First-principles data

In the lab, Ag0.5Au0.5 (alloy, Fm-3m) shows a formation enthalpy of -0.95 kcal/mol (solid solution). According to DFT (PBE), L1₀-ordered AuAg has an energy of formation of -0.07 eV per atom.